Calculated properties

When B$_2$GaN$_4$Sc in #119 is calculated with DFT (PBEsol), the lowest optical phonon at the zone centre (negative if imaginary) is -462.5 cm⁻¹. When Co$_4$Ga$_3$Zn in #166 is calculated with PET-OMat-S (machine-learned potential), the lowest optical phonon at the zone centre (negative if imaginary) is 123.9 cm⁻¹. We ran DFT (PBEsol) on Ba$_2$N$_2$Os in #139 and found that its lowest optical phonon at the zone centre (negative if imaginary) is 76.45 cm⁻¹. We ran SevenNet-0 (machine-learned potential) on Br$_6$RhSr in #166 and found that its lowest optical phonon at the zone centre (negative if imaginary) is 16.56 cm⁻¹. We ran DFT (r2SCAN) on LiNbPbRu in #216 and found that its lowest optical phonon at the zone centre (negative if imaginary) is 154.8 cm⁻¹. We ran SevenNet-l3i5 (machine-learned potential) on Pt3Au3NiSn in Amm2 and found that its lowest optical phonon at the zone centre (negative if imaginary) is 44.55 cm⁻¹. We ran DFT (PBEsol) on C$_3$Nb$_2$Ti$_2$ in #166 and found that its lowest optical phonon at the zone centre (negative if imaginary) is 115.2 cm⁻¹. When CuIn$_4$ in #229 is calculated with PET-OMat-S (machine-learned potential), the lowest optical phonon at the zone centre (negative if imaginary) is -36.68 cm⁻¹. We ran r2SCAN+D3(BJ) on C$_{20}$H$_{10}$N$_2$ in #2 (P = 4 GPa) and found that its lowest optical phonon at the zone centre (negative if imaginary) is 62.35 cm⁻¹. When Au5Cu3 in P4/mmm is calculated with DFT (PBEsol), the lowest optical phonon at the zone centre (negative if imaginary) is 35.51 cm⁻¹. We ran WC on antiperovskite Ba3SnO in Pm-3m and found that its lowest optical phonon at the zone centre (negative if imaginary) is 44.50 cm⁻¹. When C$_2$GaW$_3$ in #194 is calculated with PET-OMAD-S (machine-learned potential), the lowest optical phonon at the zone centre (negative if imaginary) is 44.33 cm⁻¹. When GeSbTa in #129 is calculated with PET-OMat-S (machine-learned potential), the lowest optical phonon at the zone centre (negative if imaginary) is 92.69 cm⁻¹. We ran rVV10 on C10H8Br2F2Sb2Pt in P-1 and found that its lowest optical phonon at the zone centre (negative if imaginary) is 31.38 cm⁻¹. When Ba4Ir4Ga2SiGe in I4mm is calculated with PET-OMat-S (machine-learned potential), the lowest optical phonon at the zone centre (negative if imaginary) is 65.66 cm⁻¹. When CaI$_4$K$_2$ in #139 is calculated with PET-MAD-S 1.6+D3(BJ) (machine-learned potential), the lowest optical phonon at the zone centre (negative if imaginary) is -29.83 cm⁻¹. When CuAu-ordered GaP$_{0.5}$As$_{0.5}$ (+1% (001) biaxial strain) is calculated with DFT (PBEsol), the lowest optical phonon at the zone centre (negative if imaginary) is 87.15 cm⁻¹. We ran r2SCAN+D3(BJ) on C2H3P in Cmc21 (at 4.5 GPa) and found that its lowest optical phonon at the zone centre (negative if imaginary) is 111.8 cm⁻¹. When S$_4$V$_2$Zr in #8 is calculated with MACE-MPA-0 (machine-learned potential), the lowest optical phonon at the zone centre (negative if imaginary) is 112.1 cm⁻¹. When ScNbInC in P-3m1 is calculated with MACE-MPA-0 (machine-learned potential), the lowest optical phonon at the zone centre (negative if imaginary) is 56.01 cm⁻¹. When Co2WAl2 in I4/mmm is calculated with PET-OMat-S (machine-learned potential), the lowest optical phonon at the zone centre (negative if imaginary) is 86.04 cm⁻¹. We ran PET-OMat-S (machine-learned potential) on Fe$_3$O$_5$Sr$_2$ in #65 and found that its lowest optical phonon at the zone centre (negative if imaginary) is -55.03 cm⁻¹. When Ag$_2$Pb$_3$ in #194 is calculated with DFT (PBEsol), the lowest optical phonon at the zone centre (negative if imaginary) is 27.98 cm⁻¹. We ran PET-OMat-S (machine-learned potential) on alpha-ThSi2-type LaSi$_2$ and found that its lowest optical phonon at the zone centre (negative if imaginary) is 107.7 cm⁻¹. We ran rVV10 on Sr4PdCuZn2 in P-6m2 and found that its lowest optical phonon at the zone centre (negative if imaginary) is 19.38 cm⁻¹. We ran DFT (PBEsol) on CuNiRh$_6$ in #12 and found that its lowest optical phonon at the zone centre (negative if imaginary) is 113.9 cm⁻¹. We ran MACE-MPA-0 (machine-learned potential) on C$_3$Ta$_2$Zr$_2$ in #12 and found that its lowest optical phonon at the zone centre (negative if imaginary) is 117.8 cm⁻¹. We ran SevenNet-l3i5 (machine-learned potential) on Fe$_4$RuV$_5$ in #123 and found that its lowest optical phonon at the zone centre (negative if imaginary) is 37.45 cm⁻¹. When IrMgSn$_2$ in #63 is calculated with PET-OMat-S (machine-learned potential), the lowest optical phonon at the zone centre (negative if imaginary) is 73.45 cm⁻¹. When La$_2$Pd$_3$Sb$_4$Zn in #115 is calculated with MACE-MPA-0 (machine-learned potential), the lowest optical phonon at the zone centre (negative if imaginary) is -51.86 cm⁻¹. When HgMg3Se2Te2 in R3m is calculated with MACE-MPA-0 (machine-learned potential), the lowest optical phonon at the zone centre (negative if imaginary) is 23.59 cm⁻¹. We ran DFT (r2SCAN) on CdS$_3$Zn$_2$ in #36 and found that its lowest optical phonon at the zone centre (negative if imaginary) is 56.90 cm⁻¹.